| formula | space group | case | functional | remark | result |
|---|---|---|---|---|---|
| monoclinic Ga2O3 | - | gallium-site strontium, octahedrally coordinated Ga site, q = -1, defect density 1e20 cm⁻³, without phonon-carrier scattering, orientation-averaged | PBEsol (partly with r²SCAN force constants) + T-matrix and Boltzmann transport | the same calculation in r2SCAN missed its lab check on dopants that give free carriers | lattice thermal conductivity at 300 K (with only the defect's mass change) 16.8 W/(m K) |
| alpha-Al2O3 | No. 167 | aluminum-site platinum, orientational average, Pt in an off-center position, net defect charge -3, free-carrier scattering omitted | HSE06 (partly with r²SCAN force constants) + T-matrix and Boltzmann transport | the same calculation in r2SCAN missed its lab check on dopants that give free carriers; the defect's scattering is probably a little low; may not be converged in the phonon mesh; rough, as it's largely extrapolated to long waves | lattice thermal conductivity at 300 K (1e21 defects/cm³) 6.65 W/(m K) |
| wurtzite GaN | No. 186 | gallium-site sodium, q = +1, 3 unpaired e⁻, directional avg., excl. free-carrier scattering | r²SCAN + T-matrix and Boltzmann transport | this method missed its lab check on dopants that give free carriers; the defect's scattering is probably a little low; leaves out scattering by the defect's spin or reorientation; the change in the bonds probably reaches beyond the atoms calculated; sensitive to a small gap between the defect's levels | lattice thermal conductivity at 300 K (1e17 defects/cm³) 240 W/(m K); lattice thermal conductivity at 300 K (1e18 defects/cm³) 233 W/(m K); lattice thermal conductivity at 300 K (1e19 defects/cm³) 188 W/(m K); lattice thermal conductivity at 300 K (1e20 defects/cm³) 84.0 W/(m K) |
| zinc-blende InP | - | nickel interstitial, charge state +1, 1 unpaired electron, free-carrier scattering neglected, defect concentration 1 × 10²⁰ cm⁻³ | HSE06 (partly with r²SCAN force constants) + T-matrix and Boltzmann transport | the same calculation in r2SCAN missed its lab check on dopants that give free carriers; the defect's scattering is probably a little low; leaves out scattering by the defect's spin or reorientation; from a small supercell, whose images affect the defect strongly | lattice thermal conductivity at 300 K (with only the defect's force-constant change, as if it had no mass) 32.6 W/(m K) |
| monoclinic ZrO2 | P21/c | interstitial Fe, charge +3, 3 unpaired electrons, no free-carrier scattering, 1e20 defects/cm³, averaged over directions | r²SCAN + T-matrix and Boltzmann transport | this method missed its lab check on dopants that give free carriers; the defect's scattering is probably a little low; leaves out scattering by the defect's spin or reorientation; the host's anharmonic force constants fit less well than usual | lattice thermal conductivity at 300 K (with only the defect's force-constant change, as if it had no mass) 8.88 W/(m K) |
| zinc-blende ZnSe | No. 216 | zinc-site arsenic, charge state +1, free-carrier scattering neglected, defect concentration 1 × 10²⁰ cm⁻³ | r²SCAN + T-matrix and Boltzmann transport | this method missed its lab check on dopants that give free carriers; the defect's scattering is probably a little low | lattice thermal conductivity at 300 K (free paths limited by boundaries to 20 nm) 3.29 W/(m K); lattice thermal conductivity at 300 K (free paths limited by boundaries to 100 nm) 5.65 W/(m K); lattice thermal conductivity at 300 K (free paths limited by boundaries to 1000 nm) 8.37 W/(m K) |
| 3C-SiC | - | carbon-site chromium, q = +2, spin moment 2 μB, Cr relaxed off-site into an interstitial-vacancy-like configuration, defect density 1e20 cm⁻³, without phonon-carrier scattering | HSE06 (partly with r²SCAN force constants) + T-matrix and Boltzmann transport | the same calculation in r2SCAN missed its lab check on dopants that give free carriers; the defect's scattering is probably a little low; leaves out scattering by the defect's spin or reorientation; may not be converged in the phonon mesh; from a small supercell, whose images affect the defect strongly; the force constants are rough | lattice thermal conductivity at 300 K (with only the defect's force-constant change) 177 W/(m K) |
| wurtzite AlN | P63mc | Zr on Al's site, charge -1, 2 unpaired electrons, no free-carrier scattering, 1e20 defects/cm³ | HSE06 (partly with r²SCAN force constants) + T-matrix and Boltzmann transport | the same calculation in r2SCAN missed its lab check on dopants that give free carriers; the defect's scattering is probably a little low; leaves out scattering by the defect's spin or reorientation; from a small supercell, whose images affect the defect strongly | lattice thermal conductivity at 300 K (perpendicular to c) 114 W/(m K); lattice thermal conductivity at 300 K (along c) 115 W/(m K) |
| w-InN | - | nitrogen-site arsenic, uncharged defects at 1E20/cm3, mean over crystal directions | PBEsol (partly with r²SCAN force constants) + T-matrix and Boltzmann transport | the same calculation in r2SCAN missed its lab check; the host's gap nearly or wholly closes in this functional | lattice thermal conductivity at 300 K (with only the defect's mass change) 90.8 W/(m K); lattice thermal conductivity at 300 K (with only the defect's force-constant change) 59.2 W/(m K) |
| diamond cubic Si | - | substitutional manganese impurity, charge state +1, 2 unpaired electrons, free-carrier scattering neglected | HSE06 (partly with r²SCAN force constants) + T-matrix and Boltzmann transport | the same calculation in r2SCAN missed its lab check on dopants that give free carriers; leaves out scattering by the defect's spin or reorientation; from a small supercell, whose images affect the defect strongly | lattice thermal conductivity at 300 K (1e17 defects/cm³) 173 W/(m K); lattice thermal conductivity at 300 K (1e18 defects/cm³) 168 W/(m K); lattice thermal conductivity at 300 K (1e19 defects/cm³) 140 W/(m K); lattice thermal conductivity at 300 K (1e20 defects/cm³) 76.5 W/(m K) |
| zinc-blende GaAs | No. 216 | gallium-site tantalum, charge state +2, free-carrier scattering neglected | HSE06 (partly with r²SCAN force constants) + T-matrix and Boltzmann transport | the same calculation in r2SCAN missed its lab check on dopants that give free carriers; the defect's scattering is probably a little low; from a small supercell, whose images affect the defect strongly | lattice thermal conductivity at 300 K (1e17 defects/cm³) 46.1 W/(m K); lattice thermal conductivity at 300 K (1e18 defects/cm³) 45.1 W/(m K); lattice thermal conductivity at 300 K (1e19 defects/cm³) 38.5 W/(m K); lattice thermal conductivity at 300 K (1e20 defects/cm³) 20.9 W/(m K); lattice thermal conductivity at 300 K (1e21 defects/cm³) 7.53 W/(m K) |
| C | Fd-3m | Er on C's site, charge +1, no free-carrier scattering, 1e20 defects/cm³ | r²SCAN + T-matrix and Boltzmann transport | this method missed its lab check on dopants that give free carriers; may not be converged in the phonon mesh; rough, as its electronic state depends on the k-points; its structure depends on the supercell's size | lattice thermal conductivity at 300 K (free paths limited by boundaries to 20 nm) 56.1 W/(m K); lattice thermal conductivity at 300 K (free paths limited by boundaries to 100 nm) 131 W/(m K); lattice thermal conductivity at 300 K (free paths limited by boundaries to 1000 nm) 207 W/(m K) |
| cubic In2O3 | - | indium-site zinc, C2-symmetric In site, charge +3, 2 unpaired electrons, free-carrier scattering excluded, 1×10²⁰ defects cm⁻³ | r²SCAN + T-matrix and Boltzmann transport | this method missed its lab check on dopants that give free carriers; the defect's scattering is probably a little low; leaves out scattering by the defect's spin or reorientation; rough, as an atom is too loosely held to be harmonic; sensitive to a small gap between the defect's levels | lattice thermal conductivity at 300 K (with only the defect's force-constant change) 7.99 W/(m K) |
| AlSb | No. 216 | aluminum-site molybdenum, defect conc. 1E20/cm3, q = +1, 2 unpaired e⁻, excl. free-carrier scattering | PBEsol (partly with r²SCAN force constants) + T-matrix and Boltzmann transport | the same calculation in r2SCAN missed its lab check on dopants that give free carriers; the defect's scattering is probably a little low; leaves out scattering by the defect's spin or reorientation | lattice thermal conductivity at 300 K (with only the defect's force-constant change) 25.4 W/(m K) |
| monoclinic HfO2 | P21/c | interstitial P, charge +3, no free-carrier scattering, 1e20 defects/cm³, averaged over directions | HSE06 (partly with r²SCAN force constants) + T-matrix and Boltzmann transport | the same calculation in r2SCAN missed its lab check on dopants that give free carriers; the defect's scattering is probably a little low; the host's anharmonic force constants fit less well than usual | lattice thermal conductivity at 300 K (free paths limited by boundaries to 20 nm) 4.21 W/(m K); lattice thermal conductivity at 300 K (free paths limited by boundaries to 100 nm) 6.12 W/(m K); lattice thermal conductivity at 300 K (free paths limited by boundaries to 1000 nm) 8.48 W/(m K) |
| MgO | Fm-3m | interstitial Zn, neutral | PBEsol (partly with r²SCAN force constants) + T-matrix and Boltzmann transport | the same calculation in r2SCAN missed its lab check | lattice thermal conductivity at 300 K (1e17 defects/cm³) 54.2 W/(m K); lattice thermal conductivity at 300 K (1e18 defects/cm³) 53.5 W/(m K); lattice thermal conductivity at 300 K (1e19 defects/cm³) 48.7 W/(m K); lattice thermal conductivity at 300 K (1e20 defects/cm³) 29.8 W/(m K); lattice thermal conductivity at 300 K (1e21 defects/cm³) 10.6 W/(m K) |
| ZnInGaO4 | No. 160 | In vacancy, ordered host, 1×10²⁰ defects per cm³ in charge state -3, excluding free-carrier scattering | PBEsol (partly with r²SCAN force constants) + T-matrix and Boltzmann transport | the same calculation in r2SCAN missed its lab check on dopants that give free carriers; the defect's scattering is probably a little low; the real, disordered material conducts heat much less well; a lower structure may have been missed; this charge state may not be the stable one | lattice thermal conductivity at 300 K (along c) 12.6 W/(m K) |
| wurtzite ZnO | - | oxygen-site nitrogen, neutral charge state, 1 unpaired electron, defect concentration 1 × 10²⁰ cm⁻³ | r²SCAN + T-matrix and Boltzmann transport | this method missed its lab check; leaves out scattering by the defect's spin or reorientation; the change in the bonds probably reaches beyond the atoms calculated | lattice thermal conductivity at 300 K (perpendicular to c) 40.4 W/(m K); lattice thermal conductivity at 300 K (along c) 44.8 W/(m K) |
| c-BN | - | iron interstitial, charge state -1, 1 unpaired electron, free-carrier scattering neglected, defect concentration 1 × 10²⁰ cm⁻³ | PBEsol (partly with r²SCAN force constants) + T-matrix and Boltzmann transport | the same calculation in r2SCAN missed its lab check on dopants that give free carriers; the defect's scattering is probably a little low; leaves out scattering by the defect's spin or reorientation; may not be converged in the phonon mesh; from a small supercell, whose images affect the defect strongly; sensitive to a small gap between the defect's levels | lattice thermal conductivity at 300 K (free paths limited by boundaries to 20 nm) 48.1 W/(m K); lattice thermal conductivity at 300 K (free paths limited by boundaries to 100 nm) 94.4 W/(m K); lattice thermal conductivity at 300 K (free paths limited by boundaries to 1000 nm) 135 W/(m K) |
| zinc-blende Ge0.5Si0.5 | - | chromium interstitial, ordered model, q = +1, spin moment 5 μ_B, without phonon-carrier scattering, n_def = 1×10²⁰ cm⁻³ | r²SCAN + T-matrix and Boltzmann transport | this method missed its lab check on dopants that give free carriers; leaves out scattering by the defect's spin or reorientation; the real, disordered material conducts heat much less well | lattice thermal conductivity at 300 K (with only the defect's force-constant change, as if it had no mass) 99.8 W/(m K) |
| alpha-Ge | - | chromium interstitial, charge state +1, 5 unpaired electrons, free-carrier scattering neglected | HSE06 (partly with r²SCAN force constants) + T-matrix and Boltzmann transport | the same calculation in r2SCAN missed its lab check on dopants that give free carriers; leaves out scattering by the defect's spin or reorientation | lattice thermal conductivity at 300 K (1e17 defects/cm³) 66.4 W/(m K); lattice thermal conductivity at 300 K (1e18 defects/cm³) 66.0 W/(m K); lattice thermal conductivity at 300 K (1e19 defects/cm³) 62.1 W/(m K); lattice thermal conductivity at 300 K (1e20 defects/cm³) 46.1 W/(m K); lattice thermal conductivity at 300 K (1e21 defects/cm³) 23.0 W/(m K) |
| cubic GaP | - | boron interstitial, charge state +1, free-carrier scattering neglected | r²SCAN + T-matrix and Boltzmann transport | this method missed its lab check on dopants that give free carriers; the defect's scattering is probably a little low | lattice thermal conductivity at 300 K (1e17 defects/cm³) 102 W/(m K); lattice thermal conductivity at 300 K (1e18 defects/cm³) 92.2 W/(m K); lattice thermal conductivity at 300 K (1e19 defects/cm³) 61.0 W/(m K); lattice thermal conductivity at 300 K (1e20 defects/cm³) 29.4 W/(m K); lattice thermal conductivity at 300 K (1e21 defects/cm³) 11.9 W/(m K) |
| ZnTe | F-43m | vacancy on Te's site, charge +2, no free-carrier scattering | r²SCAN + T-matrix and Boltzmann transport | this method missed its lab check on dopants that give free carriers; the defect's scattering is probably a little low; a lower structure may have been missed; this charge state may not be the stable one | lattice thermal conductivity at 300 K (1e17 defects/cm³) 18.0 W/(m K); lattice thermal conductivity at 300 K (1e18 defects/cm³) 17.5 W/(m K); lattice thermal conductivity at 300 K (1e19 defects/cm³) 14.1 W/(m K); lattice thermal conductivity at 300 K (1e20 defects/cm³) 6.52 W/(m K); lattice thermal conductivity at 300 K (1e21 defects/cm³) 2.13 W/(m K) |
| rutile SnO2 | No. 136 | tin-site copper, charge state -1, 2 unpaired electrons, free-carrier scattering neglected, defect concentration 1 × 10²⁰ cm⁻³, directionally averaged | HSE06 (partly with r²SCAN force constants) + T-matrix and Boltzmann transport | the same calculation in r2SCAN missed its lab check on dopants that give free carriers; leaves out scattering by the defect's spin or reorientation | lattice thermal conductivity at 300 K (with only the defect's mass change) 44.0 W/(m K) |